Calculated properties

[r2SCAN] substitutional Si_Zr in a TiN(111)/o-Hf₀.₅Zr₀.₅O₂/TiN(111) stack, 2.1 Å from the electrode's outermost atomic layer at interface 1, bonded to 6 O, 6.3×10¹³ cm⁻² (remark: one site in one model; the defect moves or rebonds away from this site; includes another atom's leaving its site; includes a wider rearrangement of the stack; the oxide holds a little charge at the Fermi level; only its sign was checked against measurements): shift in electron barrier height (positive if the EWF increases) = 0.07 eV
[HSE06] TiN(001)/m-HfO₂(010)/TiN(001) stack with an interstitial H, within the electrode, d = 3.1 Å from interface 1, 9.4×10¹³ cm^-2 (remark: one site in one model; only its sign was checked against measurements): shift in electron barrier height (positive if the EWF increases) = 0.02 eV
[PBEsol] interstitial H in a stack of amorphous Al2O3 between TiN(001) electrodes, 1.1 Å from the electrode's outer plane at interface 1, 8.6×10¹³ per cm² (remark: one site in one model; only its sign was checked against measurements): shift in electron barrier height (positive if the EWF increases) = -0.07 eV
[r2SCAN] O vacancy in a TiN(001)/amorphous ZrO₂/TiN(001) stack, distance to the outermost electrode plane 2.3 Å, interface 2, neighbours: 1 Ti, 3 Zr, sheet density 8.6×10¹³ cm⁻² (remark: one site in one model; the defect moves or rebonds away from this site; another form of the defect shifts it differently; includes a wider rearrangement of the stack; the oxide holds a little charge at the Fermi level; only its sign was checked against measurements): shift in electron barrier height (positive if the EWF increases) = -0.28 eV
[LAK] O interstitial in a Ti₃AlC(001)/monoclinic HfO₂(001)/Ti₃AlC(001) stack, within the electrode, d = 4.1 Å from interface 1, 7.5×10¹³ cm^-2 (remark: one site in one model; only its sign was checked against measurements): shift in electron barrier height (positive if the EWF increases) = -0.01 eV
[HSE06] La in place of Hf in the W(001)/Hf₀.₅Zr₀.₅O₂ (orthorhombic)/W(001) heterostructure, 2.4 Å from the electrode's outermost atomic layer at interface 1, bonded to 6 O, 7.5×10¹³ cm⁻² (remark: one site in one model; includes another atom's leaving its site; only its sign was checked against measurements): shift in electron barrier height (positive if the EWF increases) = 0.06 eV
[LAK] N vacancy in a TaN(001)/amorphous HfO₂/TaN(001) stack with 4.8 more O per nm², in the electrode, 4.4 Å from interface 1, coordinated by 6 Ta, 8.0×10¹³ cm⁻² (remark: one site in one model; only its sign was checked against measurements): shift in electron barrier height (positive if the EWF increases) = -0.02 eV
[LAK] O vacancy in a stack of amorphous HfO2 and amorphous SiO2 between TiN(001) electrodes with 1.7 more O per nm², 2.1 Å from the electrode's outer plane at interface 1 (with the amorphous HfO₂), at a site bonded to 2 Hf + 1 Ti, 8.6×10¹³ per cm² (remark: one site in one model; the defect moves or rebonds away from this site; only its sign was checked against measurements): shift in electron barrier height (positive if the EWF increases) = 0.03 eV